Computed values

crystal & symmetry & system & functional & result \\
\hline
TaRe2B & Cmcm & - & r²SCAN & modulus of rigidity (G) 191 GPa; elastic modulus 482 GPa \\
Ba7SrGe8O24 & P1 & - & HSE & calculated electronic band gap 5.45 eV \\
ZnSnC8O8N12H20Cl4 & P-1, No. 2 & - & an optimally tuned hybrid (PBE-based, with a spin-orbit correction) & calculated band gap indirectness (E_dir − Eg) from the optimally tuned hybrid 0.01 eV \\
AuSn11O24 & P2/m & - & r²SCAN & largest atomic magnetic moment 0.34 μB; μ0M 0.00 T \\
Y5Fe2Te2 & Cmcm & (021) surface & r²SCAN & work function Φ 2.81 eV \\
Hf4C2O & C2/m & - & r²SCAN & mean atomic volume 13.9 Å³ per atom \\
CaGeVO4 & Pnma & - & r2SCAN+U & formation enthalpy -2.50 eV per atom \\
HgCu2SiTe2Se2 & C2, No. 5 & Co interstitial & the study of a defect (r2SCAN+rVV10, against HSE06's band edges) & defect formation energy at mid-gap under the most favorable growth conditions 2.21 eV; interstitial E_f at EF = Eg/2 (elemental chemical potential) 1.52 eV \\